Simulation summary

Within r2SCAN, an O vacancy with added S near the interface of amorphous Al2O3 on β-Ga2O3(-201) (1.1 Å into the amorphous Al2O3 from interface 1) (remark: one site in one model; a metastable level in HSE06; includes a wider rearrangement of the stack; the same calculation in HSE06 missed its lab check) is found to have a (+2/+1) charge-state transition level above the valence-band edge of β-Ga₂O₃ of 1.40 eV.